low-density amorphous InGaZnO4 (5.24 g/cm³), In atom (bonded to 6 O at 2.07 to 2.64 Å), quenched structure 3, no defects by HSE06 on r²SCAN geometries (remark: such values missed their lab check, which had only other elements; a learned potential made the glass) → quadrupole coupling C_Q of ¹¹⁵In 236 MHz
amorphous 3:1:2 indium-gallium-zinc oxide, In atom (bonded to 6 O; 2.63 Å from the defect) at an O vacancy (charge +2; the missing O was bonded to 3 In and 1 Zn; nearest metals Zn at 1.9 Å, In at 2.3 Å, In at 2.4 Å, In at 2.6 Å and In at 3.4 Å) by HSE06 on r²SCAN geometries (remark: such values missed their lab check, which had only other elements; a learned potential made the glass; includes a lasting rearrangement of the glass) → quadrupole coupling C_Q of ¹¹⁵In 79 MHz
amorphous 4:1:1 indium-gallium-zinc oxide, In atom (bonded to 5 O and 1 H; to 6 O without the defect; 2.19 Å from the defect) at an O vacancy holding two H (charge +2; as one H on metal and a hydroxyl; the missing O was bonded to 3 In and 1 Ga; nearest metals In at 2.2 Å, In at 2.2 Å, In at 2.3 Å, Ga at 2.4 Å and In at 3.1 Å) by r2SCAN (remark: such values missed their lab check, which had only other elements; a learned potential made the glass; the sign means little, as η is near 1) → quadrupole coupling C_Q of ¹¹⁵In -136 MHz, field-gradient asymmetry η 0.95
amorphous oxide of In and Zn in the atomic ratio 1:1, In atom (bonded to 5 O; 3.47 Å from the defect) at an O vacancy (charge +2; the missing O was bonded to 2 In and 2 Zn; nearest metals Zn at 2.3 Å, In at 2.5 Å, In at 2.7 Å, Zn at 3.1 Å and Zn at 3.2 Å) by r2SCAN (remark: such values missed their lab check, which had only other elements; a learned potential made the glass) → quadrupole coupling C_Q of ¹¹⁵In -309 MHz, field-gradient asymmetry η 0.27